DFT results

A (001)-oriented slab of nickel diphosphide (NiP2) (about 14 Å thick, with Se for the outermost P) was studied in DFT-PBEsol, where its work function equals 4.82 eV. A neutral Sb vacancy in AlSb [I-4m2] (under +1.6% of biaxial strain in the (001) plane, 54-atom cell) was studied in DFT-PBE (remark: doubtful), where its net spin moment of the cell equals 0.498 μB and its largest spin moment on one atom equals 0.020 μB.